Formula & Space group & Case & Theory & Remark & Surface energy [J/m2] \\
\hline
Y$_2$CS & P6$_3$/mmc, No. 194 & (10$\bar{1}$2)-oriented surface & DFT (r2SCAN) & - & 1.34 \\
NbGaSi & Fdd2, No. 43 & (111)-oriented surface & DFT (r2SCAN) & - & 1.77 \\
MgPdO$_3$ & C2/m, No. 12 & (10$\bar{1}$)-oriented surface & r2SCAN+rVV10 & - & 1.58 \\
Ba$_3$TeO$_6$ & P2$_1$/c, No. 14 & (010)-oriented surface & DFT (r2SCAN) & - & 0.88 \\
CuAgP$_4$ & Pc, No. 7 & (110)-oriented surface & DFT (r2SCAN) & may be polar & 0.70 \\
Cs$_3$KSe$_4$ & Immm, No. 71 & (013)-oriented surface & r2SCAN+rVV10 & - & 0.31 \\
KZnInAs$_2$ & Pnma, No. 62 & (010)-oriented surface & r2SCAN+rVV10 & - & 0.59 \\
AgMgBeAlTe4 & Pc & (210) surface & DFT (r2SCAN) & - & 0.33 \\
Cs$_2$TeSe$_2$ & Cmc2$_1$, No. 36 & (130)-oriented surface & r2SCAN+rVV10 & - & 0.32 \\
Ba$_2$SrPd$_2$ & R$\bar{3}$, No. 148 & (0001)-oriented surface & DFT (r2SCAN) & - & 0.47 \\
Cs$_2$TlAs$_3$P$_4$ & Pnma, No. 62 & (111)-oriented surface & r2SCAN+rVV10 & - & 0.23 \\
Dy5Ga2Sn9 & Immm & (105) surface & DFT (r2SCAN) & - & 0.80 \\
ilmenite MgSnO$_3$ & - & (0001)-oriented surface & DFT (r2SCAN) & - & 1.06 \\
RhPdAl$_2$ & Fm$\bar{3}$m, No. 225 & (331)-oriented surface & DFT (PBEsol) & - & 1.67 \\
Mg$_2$SnGeSb$_4$ & I$\bar{4}$, No. 82 & (114)-oriented surface & DFT (r2SCAN) & may be polar & 0.59 \\
Sc$_3$Ru$_4$Sn & P4/mmm, No. 123 & (210)-oriented surface & DFT (r2SCAN) & - & 2.08 \\